First-principles data

Compound	Case	Theory	Remark	Result
Si(001)-(2×1):H surface with SB steps of the rebonded type, bare only at the reaction site	reaction AsH3(g) → AsH2* + H* (dissociative adsorption) at the two atoms of the upper terrace's last dimer (bare Si and bare Si), 4.73 nm² cell	transition-state theory on r2SCAN+rVV10	this method missed its lab check on barriers	base-10 logarithm of the rate constant (s⁻¹) at 800 °C, with the adsorbed state as the initial state 10.9; base-10 logarithm of the rate constant (s⁻¹) at 1000 °C, with the adsorbed state as the initial state 11.2
α-AlF3(01-12) at the hexacoordinated surface site	ligand transfer F* + Hacac → acac* + HF, which hands acac to a top Al atom (originally bonded to 6 F), 1.92 nm² cell	transition-state theory on HSE06-D3(BJ)//r2SCAN+rVV10	r2SCAN+rVV10 missed its lab check on barriers; a lower path may exist; the barrier may be largely the molecule's release from another site	base-10 logarithm of the forward rate constant in s⁻¹ at 150 °C, with the adsorbed state as the initial state -12.5; base-10 logarithm of the forward rate constant in s⁻¹ at 250 °C, with the adsorbed state as the initial state -7.7; base-10 logarithm of the forward rate constant in s⁻¹ at 350 °C, with the adsorbed state as the initial state -4.4
low-cristobalite SiO2(101) with 4.9 single silanol groups per square nanometre	reaction O-MoCl4* + H2S → O-MoCl3(SH)* + HCl (co-reactant's ligand exchange; following O-H* + MoCl5 → O-MoCl4* + HCl; the grafted Mo is bonded to one O of the surface), 1.63 nm² cell	transition-state theory on HSE06-D3(BJ)//r2SCAN+rVV10 with a ωB97M-V cluster correction	r2SCAN+rVV10 missed its lab check on barriers; the products lie above the transition state	base-10 logarithm of the rate constant (s⁻¹) at 300 °C, with the adsorbed state as the initial state 6.6; base-10 logarithm of the rate constant (s⁻¹) at 400 °C, with the adsorbed state as the initial state 7.5
Si0.5Ge0.5(100)-(2×1), with one Cl on each dimer atom	etch step (*Ge)2GeCl2 → the surface without it + GeCl2(g) (GeCl2 leaving; once the site has reacted with 1 Cl2), at a site where one Ge atom starts bonded to Cl at 2.14, Cl at 2.25, Ge at 2.43, Ge at 2.53 Å, 1.22 nm² cell	transition-state theory on HSE06-D3(BJ)//r2SCAN+rVV10 with a ωB97M-V cluster correction	r2SCAN+rVV10 missed its lab check on barriers; a lower path may exist; includes the strain of a crowded layer; one random arrangement of the alloy	log10 k_forward (s⁻¹) from the initial state, 25 °C -3.8; log10 k_forward (s⁻¹) from the initial state, 250 °C 3.7; log10 k_forward (s⁻¹) from the initial state, 600 °C 7.8
otherwise pristine Si(001)-2×1 surface except for one Sb atom located just underneath the site	reaction Cl* + H* → HCl(g) (recombinative desorption) at neighbouring atoms of two dimers in one row (Si-Cl and Si-H), 2.36 nm² cell	transition-state theory on rev-vdW-DF2//r2SCAN+rVV10	r2SCAN+rVV10 missed its lab check on barriers; the products lie above the transition state; the saddle may be that of another motion	base-10 logarithm of the barrier-crossing rate constant in s⁻¹ at 400 °C -3.1; base-10 logarithm of the barrier-crossing rate constant in s⁻¹ at 600 °C 0.7; base-10 logarithm of the barrier-crossing rate constant in s⁻¹ at 800 °C 3.2; base-10 logarithm of the barrier-crossing rate constant in s⁻¹ at 1000 °C 4.8
(0001) surface of ruthenium carrying 4.0 Cl per nm² on the terrace	etch step *RuO3 + *Cl → RuO3Cl(g) (the Ru is an adatom, and takes Cl from the terrace), 1.01 nm² cell	transition-state theory on r2SCAN+rVV10	not checked against measurements; a higher saddle may lie on the way; a lower path may exist; a structure isn't fully relaxed; the products lie above the transition state	log10 of the first-order rate constant k (s⁻¹) for crossing the barrier at 25 °C -6.3; log10 of the first-order rate constant k (s⁻¹) for crossing the barrier at 250 °C 2.3; log10 of the first-order rate constant k (s⁻¹) for crossing the barrier at 600 °C 6.9
β-Si3N4(0001) with 6.0 NH2 and 6.0 NH per nm²	reaction N-Hf(NMe2)3* + NH3 + NH3 → N-Hf(NH2)(NMe2)2* + HNMe2 + NH3 (co-reactant's ligand exchange; following N-H* + Hf(NMe2)4 → N-Hf(NMe2)3* + HNMe2; the grafted Hf is bonded to one NH and one NH2 of the surface), 1.50 nm² cell	transition-state theory on HSE06-D3(BJ)//r2SCAN+rVV10	r2SCAN+rVV10 missed its lab check on barriers; the products lie above the transition state	base-10 logarithm of the rate constant (s⁻¹) at 100 °C, with the adsorbed state as the initial state -1.1; base-10 logarithm of the rate constant (s⁻¹) at 200 °C, with the adsorbed state as the initial state 1.6; base-10 logarithm of the rate constant (s⁻¹) at 300 °C, with the adsorbed state as the initial state 3.3; base-10 logarithm of the rate constant (s⁻¹) at 400 °C, with the adsorbed state as the initial state 4.5
(111) surface of platinum carrying 3.7 F per nm² on the terrace	etch step *PtF2 + *F → PtF3(g) (the Pt is an adatom, and takes F from the terrace), 1.07 nm² cell	transition-state theory on RPBE//r2SCAN+rVV10	not checked against measurements; its electronic state is in doubt; the products lie above the transition state	log10 of the first-order rate constant k (s⁻¹) for crossing the barrier at 25 °C -0.8; log10 of the first-order rate constant k (s⁻¹) for crossing the barrier at 250 °C 5.0; log10 of the first-order rate constant k (s⁻¹) for crossing the barrier at 600 °C 8.1
H-covered Si(001)-2×1, strained by −1.5% in its plane	reaction Sn (second layer) + Si (top layer) → Sn (top layer) + Si (second layer) (direct exchange between the top two layers; the two bonded atoms swap places directly, with no adatom or vacancy to help), 2.29 nm² cell	transition-state theory on rev-vdW-DF2//r2SCAN+rVV10	not checked against measurements	base-10 logarithm of the barrier-crossing rate constant in s⁻¹ at 400 °C -5.2; base-10 logarithm of the barrier-crossing rate constant in s⁻¹ at 600 °C -0.8; base-10 logarithm of the barrier-crossing rate constant in s⁻¹ at 800 °C 2.0; base-10 logarithm of the barrier-crossing rate constant in s⁻¹ at 1000 °C 3.9
(0001) surface of rhenium carrying 1.0 Cl per nm² on the terrace	etch step *Re + *Cl → ReCl(g) (the Re is an adatom, and takes Cl from the terrace), 1.05 nm² cell	transition-state theory on rev-vdW-DF2//r2SCAN+rVV10	not checked against measurements; the products lie above the transition state	log10 of the first-order rate constant k (s⁻¹) for crossing the barrier at 25 °C 2.9; log10 of the first-order rate constant k (s⁻¹) for crossing the barrier at 250 °C 7.3; log10 of the first-order rate constant k (s⁻¹) for crossing the barrier at 600 °C 9.6
clean (-111)-oriented slab of monoclinic HfO2	ligand transfer O* + SO2Cl2 → O-SO2Cl* + Cl*, which hands Cl to a top Hf atom (originally bonded to 6 O), 1.31 nm² cell	transition-state theory on ωB97M-V//r2SCAN+rVV10	not checked against measurements; the barrier may be largely the molecule's release from another site; the ligand ends on another atom	base-10 logarithm of the forward rate constant in s⁻¹ at 150 °C, with the adsorbed state as the initial state 6.8; base-10 logarithm of the forward rate constant in s⁻¹ at 250 °C, with the adsorbed state as the initial state 7.9; base-10 logarithm of the forward rate constant in s⁻¹ at 350 °C, with the adsorbed state as the initial state 8.6
otherwise H-covered GaN(0001), strained by +1.5% in its plane	reaction NH2* + H* → NH3(g) (recombinative desorption) at two neighbouring top atoms (Ga-NH2 and Ga-H), H on three top atoms in four, 1.08 nm² cell	transition-state theory on RPBE//r2SCAN+rVV10	r2SCAN+rVV10 missed its lab check on barriers; the products lie above the transition state	base-10 logarithm of the barrier-crossing rate constant in s⁻¹ at 700 °C 6.7; base-10 logarithm of the barrier-crossing rate constant in s⁻¹ at 900 °C 7.7; base-10 logarithm of the barrier-crossing rate constant in s⁻¹ at 1100 °C 8.5
fluorinated wurtzite ZnO (10-10) surface with an F coverage of 11.9 nm⁻²	ligand transfer F* + AlCl(CH3)2 → Cl* + AlF(CH3)2, which hands Cl to a top Zn atom (originally bonded to 4 F and 1 O), 1.34 nm² cell	transition-state theory on rev-vdW-DF2//r2SCAN+rVV10	r2SCAN+rVV10 missed its lab check on barriers; a higher saddle may lie on the way; a lower path may exist; the products lie above the transition state; the surface is metastable, as it has a lower form	base-10 logarithm of the forward rate constant in s⁻¹ at 150 °C, with the adsorbed state as the initial state 8.7; base-10 logarithm of the forward rate constant in s⁻¹ at 250 °C, with the adsorbed state as the initial state 9.5; base-10 logarithm of the forward rate constant in s⁻¹ at 350 °C, with the adsorbed state as the initial state 9.9
otherwise uncovered (110) surface of GaAs	reaction C2H5* → H* + C2H4(g) (β-hydride elimination; the group's β H atom goes to a surface As atom that is bonded to its site) at two bonded surface atoms (Ga-C2H5 and bare As), 1.35 nm² cell	transition-state theory on HSE06-D3(BJ)//r2SCAN+rVV10	not checked against measurements	base-10 logarithm of the barrier-crossing rate constant in s⁻¹ at 400 °C 2.3; base-10 logarithm of the barrier-crossing rate constant in s⁻¹ at 550 °C 4.2; base-10 logarithm of the barrier-crossing rate constant in s⁻¹ at 700 °C 5.5
bare Ge(100), with buckled dimers (p(2×2))	etch step (*Ge)2(*GeF)GeF → (*Ge)2GeF2 + *Ge (F moving from its neighbour; once the site has reacted with 1 F2), 1.28 nm² cell	transition-state theory on HSE06-D3(BJ)//r2SCAN+rVV10	r2SCAN+rVV10 missed its lab check on barriers	log10 of the first-order rate constant k (s⁻¹) for crossing the barrier at 25 °C -12.3; log10 of the first-order rate constant k (s⁻¹) for crossing the barrier at 250 °C -1.5; log10 of the first-order rate constant k (s⁻¹) for crossing the barrier at 600 °C 4.3
(001)-(2×1) surface of Si, clean away from the reaction site	reaction H* + H* → H2(g) (recombinative desorption) at the two atoms of one dimer (Si-H and C-H), 2.36 nm² cell	transition-state theory on RPBE//r2SCAN+rVV10	r2SCAN+rVV10 missed its lab check on barriers	base-10 logarithm of the barrier-crossing rate constant in s⁻¹ at 400 °C -5.6; base-10 logarithm of the barrier-crossing rate constant in s⁻¹ at 600 °C -1.2; base-10 logarithm of the barrier-crossing rate constant in s⁻¹ at 800 °C 1.6; base-10 logarithm of the barrier-crossing rate constant in s⁻¹ at 1000 °C 3.5
bare Mo(110)	reaction OMe* → O* + CH3* (ligand's decomposition on a metal; following MeOH → OMe* + H), 1.12 nm² cell	transition-state theory on rev-vdW-DF2//r2SCAN+rVV10	a structure isn't fully relaxed	base-10 logarithm of the barrier-crossing rate constant in s⁻¹ at 100 °C -1.3; base-10 logarithm of the barrier-crossing rate constant in s⁻¹ at 200 °C 1.9; base-10 logarithm of the barrier-crossing rate constant in s⁻¹ at 300 °C 3.9; base-10 logarithm of the barrier-crossing rate constant in s⁻¹ at 400 °C 5.4
clean Si(001)-2×1	reaction AsH3(g) → AsH2* + H* (dissociative adsorption; AsH2 goes to the Si atom and H to the P atom) at the two atoms of one dimer (bare Si and bare P), 2.36 nm² cell	transition-state theory on r2SCAN+rVV10	this method missed its lab check on barriers; the adsorbed state is at another site	base-10 logarithm of the rate constant (s⁻¹) at 400 °C, with the adsorbed state as the initial state 6.4; base-10 logarithm of the rate constant (s⁻¹) at 600 °C, with the adsorbed state as the initial state 7.9; base-10 logarithm of the rate constant (s⁻¹) at 800 °C, with the adsorbed state as the initial state 8.8; base-10 logarithm of the rate constant (s⁻¹) at 1000 °C, with the adsorbed state as the initial state 9.5